Calculated properties

clean W(110), reaction Mo(NMe2)4 → C8H23MoN4* + H* (by C-H scission; Mo(NMe2)4 = tetrakis(dimethylamido)molybdenum) at a full inhibitor layer of aniline (bound by aniline → C6H6N* + ½ H2; 2.7 per nm²), less one molecule per cell,, supercell area of 1.48 nm² by r2SCAN+rVV10 (remark: not checked against measurements; an unconfirmed saddle) => transition-state level, with the zero of energy at the separated reactants -0.37 eV, increase in TS energy caused by the inhibitor, relative to the uninhibited surface, each at its best site 4.02 eV
wz-CoO(0001) with 5.7 bridging OH nm⁻², as a model of the native oxide on cobalt, reaction O-[C6H11]* + Ru(EtCp)2 → O-Ru(EtCp)* + [C6H11]EtCp (Ru(EtCp)2 = bis(ethylcyclopentadienyl)ruthenium) at a full inhibitor layer of 3-hexyne (bound by hexyne + H* → C6H11*; 2.8 per nm²), supercell area of 1.40 nm² by r2SCAN+rVV10 (remark: not checked against measurements; from a constrained structure, not a true saddle) => transition-state level, with the zero of energy at the separated reactants 5.65 eV, surface reaction barrier starting from the adsorbed state 6.31 eV
clean Ru(0001), reaction [C6H6N]* + Al(iBu)3 → iBu* + [C6H6N]Al(iBu)2* (Al(iBu)3 = triisobutylaluminium) at a full inhibitor layer of aniline (bound by aniline → C6H6N* + ½ H2; 1.9 per nm²), supercell area of 1.57 nm² by rev-vdW-DF2//r2SCAN+rVV10 (remark: not checked against measurements; a higher saddle may lie on the way; an unconfirmed saddle) => transition-state level, with the zero of energy at the separated reactants -1.09 eV, surface reaction barrier starting from the adsorbed state 0.59 eV
clean TiN(100) surface, reaction Mo(cht)(CO)3 → C10H7MoO3* + H* (by C-H scission, on the surface's metal atoms; Mo(cht)(CO)3 = tricarbonyl(cycloheptatriene)molybdenum) at a full inhibitor layer of ethanol (bound by EtOH → C2H5O* + ½ H2; 6.7 per nm²), supercell area of 1.78 nm² by optB88-vdW//r2SCAN+rVV10 (remark: not checked against measurements; from a constrained structure, not a true saddle; other bonds change too) => transition-state level, with the zero of energy at the separated reactants 2.77 eV, increase in TS energy caused by the inhibitor, relative to the uninhibited surface, each at its best site 3.23 eV